SevenNet-0 (machine-learned potential) run on Cd₂SeTe in P3m1, (11-20) face, 9.1 Å film finished: E_surf = 0.15 J m⁻²
DFT (PBEsol) run on CuNbO3 in R-3c, (11-20) surface, 7.7 Å film finished: E_surf = 0.93 J m⁻²
PBE+D3(BJ) run on CuPt-ordered AlInP₂, (11-20) face, 8.1 Å film (remark: doubtful: it includes the strain energy of another functional's geometry) finished: E_surf = 0.90 J m⁻²
DFT (PBEsol) run on stishovite (SiO2) in P42/mnm, (110) surface, 11.9 Å film finished: E_surf = 1.30 J m⁻² [experiment: SiO2 (phase not stated): mean surface energy = 0.287 J/m²]
DFT (LDA) run on Pb₃S₂Se in P-3m1, (11-20) face, 6.3 Å film finished: E_surf = 0.70 J m⁻²
PW91 run on rocksalt CaTe in Fm-3m, (001) face, 9.4 Å film (remark: doubtful: it includes the strain energy of another functional's geometry) finished: E_surf = 0.28 J m⁻²
DFT (PBE) run on VNb₃C₂ in P3m1, (11-20) face, 9.3 Å film finished: E_surf = 2.91 J m⁻²
PET-OMat-S (machine-learned potential) run on InNi₄Sb in P-6m2, (11-20) face, 4.3 Å film finished: E_surf = 0.93 J m⁻²